Calculated properties

r2SCAN predicts that Al2Bi2BaO7 [R32, no. 155] has a mean atomic volume of 17.7 Å³/atom.
WC predicts that Ga4PAs2Sb [I-4, no. 82] has a mean atomic volume of 23.7 Å³/atom.